First-principles data

Calculations on a freestanding sheet of PbSnO2 (P4mm) (number of layers: 1) with PBE0@PBE yield a calculated band gap of 4.13 eV.
With DFT-PBE, we obtain for monoclinic Ga2O3 a calculated band gap of 2.24 eV. Measurements on it find a band gap of 4.8 eV (β, 298 K).